DFT results

HSE06+D3(BJ) run on Zr3S2Te4 (P3m1, #156) finished: bulk elastic modulus = 39 GPa
PET-OMAD-S (machine-learned potential) run on Sr2AlGeBi (P21/m) finished: bulk elastic modulus = 30 GPa
MACE-MPA-0 (machine-learned potential) run on AlCu2Co2 (R-3m, #166) finished: bulk elastic modulus = 135 GPa
HSE06 run on ZnNi12Sb3 (P4/mmm, #123) finished: bulk elastic modulus = 186 GPa
r2SCAN run on BiSrO3 (R-3, #148) finished: bulk elastic modulus = 114 GPa
PBEsol run on Mo5V6Ti (Cmmm, #65) finished: bulk elastic modulus = 223 GPa
PET-OMAD-S (machine-learned potential) run on Hf2Sc7 (P-31m, #162) finished: bulk elastic modulus = 58 GPa
PET-OMat-S (machine-learned potential) run on AgSn2As3 (Cc) finished: bulk elastic modulus = 47 GPa